yttrium adatom on tungsten (100); transition-state theory on PBEsol with r²SCAN+rVV10's prefactor (remark: the same calculation in r2SCAN+rVV10 missed its lab check on barriers); k<sub>hop</sub>,2 per path, second-easiest direction (T = 25 °C) 3.9e-07 s⁻¹; k<sub>hop</sub>,2 per path, second-easiest direction (T = 100 °C) 0.0024 s⁻¹; k<sub>hop</sub>,2 per path, second-easiest direction (T = 250 °C) 51 s⁻¹; k<sub>hop</sub>,2 per path, second-easiest direction (T = 400 °C) 13000 s⁻¹
single Mn adatom on a bare wurtzite ZnO (10-10) slab; transition-state theory on rev-vdW-DF2 with r²SCAN+rVV10's prefactor (remark: the same calculation in r2SCAN+rVV10 missed its lab check on barriers; the adatom is metastable, as it's lower once it enters or rearranges the surface); k<sub>hop</sub>,2 per path, second-easiest direction (T = 25 °C) 6.7e-14 s⁻¹; k<sub>hop</sub>,2 per path, second-easiest direction (T = 100 °C) 1.4e-08 s⁻¹; k<sub>hop</sub>,2 per path, second-easiest direction (T = 250 °C) 0.015 s⁻¹; k<sub>hop</sub>,2 per path, second-easiest direction (T = 400 °C) 35 s⁻¹
single titanium adatom on copper (110) subjected to 3% in-plane biaxial compression; transition-state theory on RPBE with r²SCAN+rVV10's prefactor (remark: not checked against measurements; the adatom is metastable, as it's lower once it enters or rearranges the surface); k<sub>hop</sub>,2 per path, second-easiest direction (T = 25 °C) 2.6e-12 s⁻¹; k<sub>hop</sub>,2 per path, second-easiest direction (T = 100 °C) 2e-07 s⁻¹; k<sub>hop</sub>,2 per path, second-easiest direction (T = 250 °C) 0.076 s⁻¹; k<sub>hop</sub>,2 per path, second-easiest direction (T = 400 °C) 93 s⁻¹
germanium adatom on aluminum (110); transition-state theory on r²SCAN+rVV10 (remark: this method missed its lab check on barriers; the search for paths was incomplete; a saddle lies slightly off the traced path); k<sub>hop</sub>,2 per path, second-easiest direction (T = 25 °C) 0.00060 s⁻¹; k<sub>hop</sub>,2 per path, second-easiest direction (T = 100 °C) 0.77 s⁻¹; k<sub>hop</sub>,2 per path, second-easiest direction (T = 250 °C) 2700 s⁻¹; k<sub>hop</sub>,2 per path, second-easiest direction (T = 400 °C) 250000 s⁻¹
zinc adatom on molybdenum (100); transition-state theory on r²SCAN+rVV10 with PBEsol's prefactor (remark: this method missed its lab check on barriers; the slab's magnetism may be an artefact); k<sub>hop</sub>,2 per path, second-easiest direction (T = 25 °C) 0.0045 s⁻¹; k<sub>hop</sub>,2 per path, second-easiest direction (T = 100 °C) 4.9 s⁻¹; k<sub>hop</sub>,2 per path, second-easiest direction (T = 250 °C) 14000 s⁻¹; k<sub>hop</sub>,2 per path, second-easiest direction (T = 400 °C) 1.2e+06 s⁻¹
individual Nb atom on an uncovered GaN(10-10) substrate; transition-state theory on HSE06//r²SCAN+rVV10 with r²SCAN+rVV10's prefactor (remark: the same calculation in r2SCAN+rVV10 missed its lab check on barriers; the adatom is metastable, as it's lower once it enters or rearranges the surface; assumes that the spin changes freely along the path); k<sub>hop</sub>,2 per path, second-easiest direction (T = 25 °C) 2.1e-38 s⁻¹; k<sub>hop</sub>,2 per path, second-easiest direction (T = 100 °C) 4.3e-28 s⁻¹; k<sub>hop</sub>,2 per path, second-easiest direction (T = 250 °C) 2.5e-16 s⁻¹; k<sub>hop</sub>,2 per path, second-easiest direction (T = 400 °C) 8.5e-10 s⁻¹
a single Ga adatom on Si(100)-(2×1), with one H on each dimer atom; transition-state theory on HSE06//r²SCAN+rVV10 with r²SCAN+rVV10's prefactor (remark: the same calculation in r2SCAN+rVV10 missed its lab check on barriers; only a scale, as the barrier is under 3 kT); k<sub>hop</sub>,2 per path, second-easiest direction (T = 400 °C) 7.6e+10 s⁻¹
a single Fe adatom on bare α-quartz SiO2(0001), closed by siloxane bridges; transition-state theory on r²SCAN+rVV10 (remark: this method missed its lab check on barriers; a lower route may have been missed; the prefactor is assumed, and may be tenfold off); k<sub>hop</sub>,2 per path, second-easiest direction (T = 25 °C) 2.2e+10 s⁻¹; k<sub>hop</sub>,2 per path, second-easiest direction (T = 100 °C) 8.6e+10 s⁻¹; k<sub>hop</sub>,2 per path, second-easiest direction (T = 250 °C) 4.4e+11 s⁻¹